DFT results

r²SCAN run on diamond cubic Si (Fd-3m), Bi on Si's site next to N on Si's site, charge 0 (remark: such values missed their lab check; one k-point can split like atoms by about 0.3 eV; the frozen core may make Si's shifts 10 to 20% too large) finished: initial-state Si 2p core-level binding-energy shift relative to the perfect crystal, averaged over 3 atoms 2.4 Å from the defect center = 0.88 eV, initial-state Si 2p core-level binding-energy shift relative to the perfect crystal, averaged over 3 atoms 3.5 Å from the defect center = -0.04 eV, initial-state Si 2p core-level binding-energy shift relative to the perfect crystal, averaged over 6 atoms 3.7 Å from the defect center = 0.17 eV, initial-state Si 2p core-level binding-energy shift relative to the perfect crystal, averaged over 3 atoms 4.4 Å from the defect center = -0.12 eV
r²SCAN run on layered hexagonal GaN, held flat, with Hf substituted on 12.5% of cation sites and 4.17% of cation sites left vacant for charge compensation, cell and ions relaxed to zero stress, single Ga40Hf6N48 SQS cell (remark: not checked against measurements) finished: a = 3.353 Å, cell length c = 4.732 Å
rev-vdW-DF2 run on CO adlayer on Mo/Si-terminated t-MoSi2(110), cell cross-section 1.25 nm^2 (remark: a forced packing, past saturation) finished: φ (coverage 12.0 nm⁻²) = 5.60 eV, mean net charge per adsorbate from Bader analysis, coverage 12.0 per nm² = -0.40 e, φ (coverage 13.6 nm⁻²) = 5.62 eV, mean net charge per adsorbate from Bader analysis, coverage 13.6 per nm² = -0.41 e, φ (coverage 16.8 nm⁻²) = 5.77 eV, mean net charge per adsorbate from Bader analysis, coverage 16.8 per nm² = -0.43 e
scalar-relativistic r2SCAN run on Tc–Pd pair (neutral atoms, isolated), lowest electronic state found, unrestricted calculation finished: twice the total spin projection (2S_z) at 0.8 Å = 3, twice the total spin projection (2S_z) at 0.9 Å = 3, twice the total spin projection (2S_z) at 1 Å = 3, twice the total spin projection (2S_z) at 1.1 Å = 1, twice the total spin projection (2S_z) at 1.2 Å = 1, twice the total spin projection (2S_z) at 1.3 Å = 1